Calculated properties

Hf4Zr2C3N3 [Cm] was studied in RPBE, where its density of states within about 0.4 eV of the Fermi energy equals 0.229 states/eV per atom.
Within DFT-LDA, phi-AgIn2 is found to have a calculated energy band gap of 0.00 eV. In experiments on it, the band gap is 0 eV (C16, a metal, no gap).
NbTeF2 [P4/mmm] was studied in r2SCAN+rVV10, where its density of states within about 0.2 eV of the Fermi energy equals 0.607 states/eV per atom and its average Fermi velocity equals 4.390 10⁵ m/s.
MgZn3S3Se [R3m] was studied in DFT (PBE), where its hole effective mass (harmonic mean over directions) equals 0.411 m_0.
Within DFT (PBE), ordered Ge0.2Si0.8C [I-4m2] (remark: without LO-TO splitting) is found to have a highest Γ-point phonon frequency of 895 cm⁻¹.
HfZrCSe [R3m] (-1.2% biaxial strain in the (0001) plane) was studied in DFT (PBE) (remark: doubtful), where its average Fermi velocity equals 5.265 10⁵ m/s.
GaTe [R3m] was studied in HSE06 hybrid DFT, where its calculated energy band gap equals 0.80 eV. In the lab, GaTe (layered, C2/m) shows a band gap of 1.8 eV (0 K).
AgAlOSe [R3m] was studied in PBE+D3, where its density of states within about 0.2 eV of the Fermi energy equals 0.297 states/eV per atom and its average Fermi velocity equals 8.024 10⁵ m/s.